At the r2SCAN level, the (01-12) surface of ScTi2N2 in P-3m1 shows a surface energy of 1.54 J/m2.
At the r2SCAN level, the (101) surface of BiInS2 in P21/m shows a surface energy of 0.20 J/m2.